r2SCAN+rVV10 run on clean NiAl(110), surface Ni atom (bonded to 6 Al and 4 Ni, and to Zr of the adsorbate; 0.1 Å below the adsorbate-free surface's top heavy atom) beside intact adsorbed Zr(NMe2)4, adsorbate coverage of 1.08 per nm² finished: Ni-Al bond length (min) = 2.43 Å, longest Ni–Al bond = 2.53 Å, smallest bonded Ni–Ni distance = 2.80 Å, longest Ni–Ni bond length = 2.84 Å, surface–adsorbate Ni–Zr bond length = 2.70 Å